Computed values

Task: estimate the GAM result for Ti₂IrSi₂ (P4/mbm).
Answer: density of states within about 0.4 eV of the Fermi level 0.554 states/eV per atom

Task: estimate the HISS result for monoclinic CaGe₂O₅.
Answer: calculated widest gap near the Fermi level 5.734 eV and calculated gap between filled and empty levels 5.734 eV